Computed values

Within PBE+D3(BJ), MoW2S3Se3 in No. 8 ((001) in-plane biaxial strain of -0.8%) is found to have an E_strained − E_unstrained of 1.328 meV atom⁻¹ and a direction-averaged in-plane stress σip (positive for tension) of -1.250 GPa. Within GGA-PBEsol, hexagonal La2O3 in P-3m1 (+0.75% uniaxial strain along [1-100]) is found to have an E_strained − E_unstrained of 0.233 meV atom⁻¹ and a uniaxial stress (+ tensile, − compressive) of 0.685 GPa. PtS in P42/mmc (+3% biaxial strain in the (100) plane) was studied in DFT-LDA, where its E_strained − E_unstrained equals 29.71 meV atom⁻¹ and its direction-averaged in-plane stress σip (positive for tension) equals 8.621 GPa. KGe3P3 in No. 26 (+2.4% equibiaxial strain in (001), other strain components zero) was studied in PET-MAD-S 1.6+D3(BJ) (machine-learned potential), where its E_strained − E_unstrained equals 7.071 meV atom⁻¹ and its direction-averaged in-plane stress σip (positive for tension) equals 1.764 GPa. Within PET-OMAD-S (machine-learned potential), MgHg3ZnTe5 in Imm2 (+0.75% biaxial strain in the (100) plane) is found to have an E_strained − E_unstrained of 0.743 meV atom⁻¹ and a direction-averaged in-plane stress σip (positive for tension) of 0.480 GPa. CuCo6 in No. 166 ((0001) in-plane biaxial strain of -2%) was studied in CHGNet 0.3.0 (machine-learned potential), where its E_strained − E_unstrained equals 8.124 meV atom⁻¹ and its direction-averaged in-plane stress σip (positive for tension) equals -5.956 GPa. A two-dimensional crystal of CrSe2 (chromium diselenide) (+4% in-plane uniaxial strain perpendicular to the shortest lattice vector) was studied in SevenNet-l3i5 (machine-learned potential), where its E_strained − E_unstrained equals 4.435 meV atom⁻¹ and its σ2D (uniaxial, tensile positive) equals 0.999 N/m. Within r²SCAN, Sr2AlNbO6 in P4/mmm (-0.75% uniaxial strain along [100]) is found to have an E_strained − E_unstrained of 0.693 meV atom⁻¹ and a uniaxial stress (+ tensile, − compressive) of -2.424 GPa. Li3Na2F5 in No. 139 ((001) in-plane biaxial strain of -3%) was studied in GGA-PBEsol, where its E_strained − E_unstrained equals 7.693 meV atom⁻¹ and its direction-averaged in-plane stress σip (positive for tension) equals -4.355 GPa. Within MACE-MPA-0 (machine-learned potential), Re4As6S3 in No. 160 ([11-20] axis strained uniaxially by -2%) is found to have an E_strained − E_unstrained of 3.142 meV atom⁻¹ and a uniaxial stress (+ tensile, − compressive) of -2.610 GPa. Within DFT-LDA, gallium antimonide-I ([001] axis strained uniaxially by -0.8%) is found to have an E_strained − E_unstrained of 0.388 meV atom⁻¹ and a uniaxial stress (+ tensile, − compressive) of -0.493 GPa. Within Stillinger-Weber (force field), Zn2STe in No. 115 ((001) in-plane biaxial strain of -1%) is found to have an E_strained − E_unstrained of 1.972 meV atom⁻¹ and a direction-averaged in-plane stress σip (positive for tension) of -1.349 GPa. Ti2CS2 in No. 139 (+1% equibiaxial strain in (001), other strain components zero) was studied in optB88-vdW, where its E_strained − E_unstrained equals 3.833 meV atom⁻¹ and its direction-averaged in-plane stress σip (positive for tension) equals 3.286 GPa. PdPtSi2 in No. 9 ((010) in-plane biaxial strain of +1%) was studied in MACE-MPA-0 (machine-learned potential), where its E_strained − E_unstrained equals 2.000 meV atom⁻¹ and its direction-averaged in-plane stress σip (positive for tension) equals 2.120 GPa. Within PBE+D3(BJ), Mo3NbS8 in No. 44 ((010) in-plane biaxial strain of +1.6%) is found to have an E_strained − E_unstrained of 7.305 meV atom⁻¹ and a direction-averaged in-plane stress σip (positive for tension) of 4.048 GPa. Within PBE+D3(BJ), GaAl3As4 in No. 215 ((111) in-plane biaxial strain of -2.25%) is found to have an E_strained − E_unstrained of 12.32 meV atom⁻¹ and a direction-averaged in-plane stress σip (positive for tension) of -3.927 GPa. Within PBE+D3(BJ), VMo3S7Se in No. 8 (shear strain of +3.38% between the [001] and [010] directions) is found to have an E_strained − E_unstrained of 4.940 meV atom⁻¹ and a tangential stress of 2.717 GPa. Within SevenNet-l3i5 (machine-learned potential), SnHfGe2O8 in No. 35 ((010) in-plane biaxial strain of +1.2%) is found to have an E_strained − E_unstrained of 5.163 meV atom⁻¹ and a direction-averaged in-plane stress σip (positive for tension) of 5.994 GPa. Ni3Ru7 in No. 38 ((100) in-plane biaxial strain of -1.6%) was studied in PET-OMat-S (machine-learned potential), where its E_strained − E_unstrained equals 11.84 meV atom⁻¹ and its direction-averaged in-plane stress σip (positive for tension) equals -9.564 GPa. 4H-silicon carbide (-2.4% equibiaxial strain in (0001), other strain components zero) was studied in PBEsol+D3(BJ), where its E_strained − E_unstrained equals 24.21 meV atom⁻¹ and its direction-averaged in-plane stress σip (positive for tension) equals -16.55 GPa. Within PET-MAD-S 1.6 (machine-learned potential), Nb4AsP3 in No. 8 ((100) in-plane biaxial strain of +0.8%) is found to have an E_strained − E_unstrained of 2.091 meV atom⁻¹ and a direction-averaged in-plane stress σip (positive for tension) of 2.455 GPa. In4TeSe2S in No. 42 ((001) in-plane biaxial strain of -2%) was studied in PET-OMAD-S (machine-learned potential), where its E_strained − E_unstrained equals 4.565 meV atom⁻¹ and its direction-averaged in-plane stress σip (positive for tension) equals -1.381 GPa. InAg2N2I in No. 119 ((001) in-plane biaxial strain of +0.5%) was studied in SevenNet-0 (machine-learned potential), where its E_strained − E_unstrained equals 0.346 meV atom⁻¹ and its direction-averaged in-plane stress σip (positive for tension) equals 0.612 GPa. Within PET-OMAD-S (machine-learned potential), TlYBr4 in No. 65 (uniaxial [001] strain of +2.25%, laterally clamped) is found to have an E_strained − E_unstrained of 1.960 meV atom⁻¹ and a uniaxial stress (+ tensile, − compressive) of 0.731 GPa. Fe2O3 (ferric oxide) in No. 167 ([0001] axis strained uniaxially by -3%) was studied in MACE-MPA-0 (machine-learned potential), where its E_strained − E_unstrained equals 4.941 meV atom⁻¹ and its uniaxial stress (+ tensile, − compressive) equals -4.536 GPa. Within GGA-PBE, antifluorite beryllium carbide ([110] axis strained uniaxially by +1.5%) is found to have an E_strained − E_unstrained of 2.194 meV atom⁻¹ and a uniaxial stress (+ tensile, − compressive) of 6.845 GPa. Within DFT-LDA, tetragonal perovskite barium titanate ([100] axis strained uniaxially by +1%) is found to have an E_strained − E_unstrained of 0.954 meV atom⁻¹ and a uniaxial stress (+ tensile, − compressive) of 2.541 GPa. B2 MnNi in No. 221 ((001) in-plane biaxial strain of -1%) was studied in MEAM (force field), where its E_strained − E_unstrained equals -4.615 meV atom⁻¹ and its direction-averaged in-plane stress σip (positive for tension) equals 7.390 GPa. Within MACE-MPA-0+D3(BJ) (machine-learned potential), Ge3Si3N8 in No. 5 (-3% equibiaxial strain in (100), other strain components zero) is found to have an E_strained − E_unstrained of 29.08 meV atom⁻¹ and a direction-averaged in-plane stress σip (positive for tension) of -15.15 GPa. Within SevenNet-0 (machine-learned potential), Al4Ni3Pt in No. 123 ([110] axis strained uniaxially by -4.5%) is found to have an E_strained − E_unstrained of 8.753 meV atom⁻¹ and a uniaxial stress (+ tensile, − compressive) of -4.978 GPa. Within PET-OMAD-S (machine-learned potential), Tl6NbAsSe8 in P-43m (-1% biaxial strain in the (001) plane) is found to have an E_strained − E_unstrained of 0.786 meV atom⁻¹ and a direction-averaged in-plane stress σip (positive for tension) of -0.436 GPa. Within MACE-MPA-0 (machine-learned potential), MgSr4Li in No. 97 ((100) in-plane biaxial strain of +1.5%) is found to have an E_strained − E_unstrained of 1.378 meV atom⁻¹ and a direction-averaged in-plane stress σip (positive for tension) of 0.335 GPa.